DFT results

| compound | method | electron mass (along b) [m_e] | electron mass (at 30° from the normal to the ab plane) [m_e] |
|---|---|---|---|
| monoclinic aluminum niobate | DFT-r2SCAN | 0.69 | 2.0 |